HSE run on FeBi2O6 [P42/mnm, no. 136], point defect Ti_Bi, sublattice concentration 1/8 (remark: doubtful: it includes the strain energy of another functional's geometry) finished: substitution energy = -6.64 eV
HSE run on Pt5Sn2 [P4/mmm, no. 123], point defect Au_Pt (12-fold site), sublattice concentration 1/20 finished: substitution energy = 0.71 eV
GGA-PBEsol run on ordered Sn0.5Ge0.5Si2N4 [Pm, no. 6], point defect Ga_Si (site 3 of 4), sublattice concentration 1/8 finished: substitution energy = 3.70 eV
HSE run on C49 zirconium disilicide, point defect Fe_Si (next to 2 Si and 6 Zr), sublattice concentration 1/36 finished: substitution energy = 0.75 eV
optPBE-vdW run on Hf2TaS4Se2 [P-3m1, no. 164], point defect As_S (site 2 of 2), sublattice concentration 1/16 (remark: doubtful: it includes the strain energy of another functional's geometry) finished: substitution energy = 2.64 eV
PET-MAD-S 1.6 (machine-learned potential) run on TaW2Mo [P4/mmm, no. 123], point defect Nb_Ta, sublattice concentration 1/8 finished: substitution energy = 0.18 eV
HSE run on K2PbZrSe4 [P2/m, no. 10], point defect Ag_K (site 1 of 2), sublattice concentration 1/8 (remark: doubtful: it includes the strain energy of another functional's geometry) finished: substitution energy = 2.47 eV
HSE run on ordered Ga0.25Al0.75P0.25As0.75 [Pmm2, no. 25], point defect Zn_Ga, sublattice concentration 1/4 (remark: doubtful) finished: substitution energy = 1.33 eV
r²SCAN run on tungstia [Pbcm, no. 57], point defect S_O (site 1 of 3), sublattice concentration 1/24 finished: substitution energy = 3.82 eV
GGA-PBEsol run on ordered Mg0.5Zn0.5Al2O4 [R3m, no. 160], point defect F_O (next to 2 Al, 1 Mg and 1 Zn), sublattice concentration 1/16 finished: substitution energy = 2.11 eV
r²SCAN run on NiTa2O6 [P42/mnm], Mo substituting for Ni, 1 in 4 finished: substitution energy = 0.26 eV
r²SCAN run on chalcopyrite CdSnP2 [I-42d], Sc substituting for Cd, 1 in 8 finished: substitution energy = -0.95 eV
r²SCAN run on ordered Sn0.0625Ge0.75Si0.1875 [Pm, no. 6], point defect Al_Ge (site 9 of 12), sublattice concentration 1/24 finished: substitution energy = 0.36 eV
r²SCAN run on D022 titanium trialuminide, point defect Sb_Al (site 1 of 2), sublattice concentration 1/27 finished: substitution energy = 0.68 eV
LDA run on wurtzite cadmium monosulfide [P63mc, no. 186], point defect Ca_Cd, sublattice concentration 1/18 (remark: doubtful: it includes the strain energy of another functional's geometry) finished: substitution energy = -2.55 eV
GGA-PBEsol run on ordered In0.75Al0.25P0.75Sb0.25 [Pm, no. 6], point defect As_Sb, sublattice concentration 1/4 finished: substitution energy = -0.67 eV
GGA-PBEsol run on MnPd6Bi [P4/mmm], Pt substituting for Pd (next to 2 Bi, 2 Mn and 8 Pd), 1 in 24 finished: substitution energy = 0.03 eV
BEEF-vdW run on Mo2C [P-31m], Si substituting for C (site 1 of 2), 1 in 9 (remark: doubtful: it includes the strain energy of another functional's geometry) finished: substitution energy = 2.70 eV
rVV10 run on ScInTe3 [Cc], As substituting for Te (next to 1 In and 2 Sc), 1 in 18 finished: substitution energy = 1.16 eV
r²SCAN+rVV10 run on Ni3Ti-type TiPt3, point defect Cu_Ti (site 2 of 2), sublattice concentration 1/8 finished: substitution energy = 2.80 eV
GGA-PBEsol run on hexagonal cadmium(II) telluride, point defect Ge_Te, sublattice concentration 1/18 finished: substitution energy = 2.80 eV
LAK run on Pb5S2SeTe2 [C2], As substituting for S (site 1 of 2), 1 in 6 (remark: doubtful: it includes the strain energy of another functional's geometry) finished: substitution energy = 2.05 eV
vdW-DF3-opt2 run on RbCu4Se3 [P4/mmm, no. 123], point defect Zn_Cu, sublattice concentration 1/16 (remark: doubtful: it includes the strain energy of another functional's geometry) finished: substitution energy = -0.61 eV
PET-OMat-S (machine-learned potential) run on La3CSb [Pm-3m], Sr substituting for La, 1 in 24 finished: substitution energy = 0.52 eV
r²SCAN+rVV10 run on RhSn2 [I4/mcm, no. 140], point defect Cd_Sn, sublattice concentration 1/16 (remark: doubtful) finished: substitution energy = 0.29 eV
LDA run on TiSn3S4Te4 [Cm], I substituting for Te (site 1 of 3), 1 in 8 (remark: doubtful: it includes the strain energy of another functional's geometry) finished: substitution energy = -1.10 eV
PET-OMat-S (machine-learned potential) run on HfFePtAl [F-43m, no. 216], point defect In_Al, sublattice concentration 1/8 finished: substitution energy = 1.10 eV
r²SCAN run on Cd5Hg3Se6Te2 [P1], As substituting for Te (next to 2 Cd and 2 Hg), 1 in 4 finished: substitution energy = 1.30 eV
rMS-RPBEl run on Mg2TiGa [P4/mmm, no. 123], point defect Ta_Ti, sublattice concentration 1/8 (remark: doubtful: it includes the strain energy of another functional's geometry) finished: substitution energy = 0.86 eV
SevenNet-l3i5 (machine-learned potential) run on BaZrAs2O8 [C2/m, no. 12], point defect Sr_Ba, sublattice concentration 1/4 finished: substitution energy = 0.27 eV
r²SCAN run on PtPd3P [C2/m, no. 12], point defect Ag_Pt, sublattice concentration 1/6 finished: substitution energy = 0.58 eV
MACE-MPA-0 (machine-learned potential) run on BaSr2AlO4F [I4/mcm], Cd substituting for Sr, 1 in 8 finished: substitution energy = 4.26 eV